DFT results

Formula; Symmetry; Case; Functional; Remark; Result
α-GeSe; Pnma; interstitial N, with the pure elements as reservoirs; r2SCAN+rVV10 with HSE06 band edges; "a lower state may be missing; not checked against measurements"; "defect formation energy E^f for a mid-gap Fermi level 1.91 eV; stable charge state q at midgap EF -1 e"
YAG (Al5Y3O12); Ia-3d, No. 230; Y-site B, atoms exchanged with reservoirs of the pure elements; rev-vdW-DF2 with HSE06 band edges; not checked against measurements; "defect formation energy E^f for a mid-gap Fermi level 6.76 eV; stable charge state q at midgap EF 0.00 e"
monoclinic ZrO2; P21/c, No. 14; Zr-site Er, atoms exchanged with reservoirs of the pure elements; r2SCAN with HSE06 band edges; "the guest's 4f shell is frozen; not checked against measurements"; "defect formation energy E^f for a mid-gap Fermi level 0.94 eV; stable charge state q at midgap EF -1 e"
B-Ta2O5; -; O-site Se, 8f position, 2-fold Ta coordination at mean distance 1.92 Å, μi set to the elemental phases; rev-vdW-DF2 with HSE06 band edges; not checked against measurements; "defect formation energy E^f for a mid-gap Fermi level 4.88 eV; stable charge state q at midgap EF 4 e"
α-Al2O3; R-3c; As on O's site, with the pure elements as reservoirs; r2SCAN with HSE06 band edges; not checked against measurements; "defect formation energy E^f for a mid-gap Fermi level 12.64 eV; stable charge state q at midgap EF 0.00 e"
alpha-AlF3; R-3c, No. 167; interstitial Cl, atoms exchanged with reservoirs of the pure elements; r2SCAN with HSE06 band edges; "a lower state may be missing; not checked against measurements"; "defect formation energy E^f for a mid-gap Fermi level 4.60 eV; stable charge state q at midgap EF 0.00 e"
c-In2O3; -; interstitial Ru, atoms exchanged with reservoirs of the pure elements; HSE06; "a lower state may be missing; a hybrid suits this metal reservoir poorly; not checked against measurements"; "defect formation energy E^f for a mid-gap Fermi level 0.90 eV; stable charge state q at midgap EF 3 e; E_f(q = +4, EF = E_VBM) -3.81 eV; E_f(q = +3, EF = E_VBM) -3.01 eV; E_f(q = +2, EF = E_VBM) -1.46 eV"
rutile (TiO2); -; interstitial Ru, atoms exchanged with reservoirs of the pure elements; rev-vdW-DF2 with HSE06 band edges; "a lower state may be missing; not checked against measurements"; "defect formation energy E^f for a mid-gap Fermi level 0.53 eV; stable charge state q at midgap EF 2 e"
beta-Si3N4; P63/m; interstitial K, with the pure elements as reservoirs; rev-vdW-DF2 with HSE06 band edges; "a lower state may be missing; not checked against measurements"; "defect formation energy E^f for a mid-gap Fermi level 1.32 eV; stable charge state q at midgap EF 1 e"
HfZrO4; P-1; Cu on Hf's site, an ordered alloy, with the pure elements as reservoirs; r2SCAN with HSE06 band edges; not checked against measurements; "defect formation energy E^f for a mid-gap Fermi level 9.77 eV; stable charge state q at midgap EF -2 e"
2H-MoSe2; P63/mmc, No. 194; Mo-site Ru, atoms exchanged with reservoirs of the pure elements; rev-vdW-DF2 with HSE06 band edges; not checked against measurements; "defect formation energy E^f for a mid-gap Fermi level 2.28 eV; stable charge state q at midgap EF 0.00 e"
2H-MoTe2; -; Te-site H, atoms exchanged with reservoirs of the pure elements; rev-vdW-DF2 with HSE06 band edges; not checked against measurements; "defect formation energy E^f for a mid-gap Fermi level 2.27 eV; stable charge state q at midgap EF 0.00 e"